Calculated properties

| Formula | Theory | Remark | n-type SBH [eV] | p-type SBH [eV] |
|---|---|---|---|---|
| Re on top of InAlAs₂(110) | r2SCAN with HSE06 band edges | this method failed a lab check: a barrier's change between two contacts on one III–V crystal; this method failed a lab check: a barrier's change between two nitrides or other such compounds on Si or Ge | 0.287 | 1.07 |
| Pm-3m CoAl(110) on P21/c Pb2O3(100) | r2SCAN+rVV10 with HSE06 band edges | this method failed a lab check: a barrier's change between two metals on one substrate | 0.744 | 1.24 |